DFT results

DFT (r2SCAN) predicts that a neutral Ti vacancy (V_Ti) in monoclinic In₂Ti₂O₇ (C2/m) (at the Ti-rich extreme) has a defect formation enthalpy ΔH_f of 13.78 eV.
r2SCAN+U predicts that the (100) monoclinic NiSn(SO₄)₂ surface (C2/m) (half a layer of O termination above O, from the bulk band edges) has an ionization energy of 8.01 eV.